Computed values

MgZnZr6O2 (Fm-3m) was studied in PBEsol+U (remark: doubtful: the cell and its end members may not have kept one structure), where its MgZr3O–ZnZr3O mixing energy (Pm-3m endmembers as reference) equals 6.585 meV atom⁻¹.